DFT results

crystal; symmetry; theory; calculated band-gap energy [eV]
SnFe₃; No. 194; HSEsol; 0.0